Computed values

formula & system & method & remark & share of the named motion in the band [%] \\
\hline
amorphous SiO2 with 4.1 OH/nm² & band of the bend of OH bonded to Si (the 3rd highest in wavenumber of 4 such; one mode per cell) at the reacting site after the step O-H* + O-MoCl4* → (O)2MoCl3* + HCl (earlier: MoCl5 binds at O-H and loses Cl as HCl), simulation cell of 1.5 nm² & r²SCAN+rVV10 & one small patch, and a learned potential made the glass; the product may have lower forms & 65 \\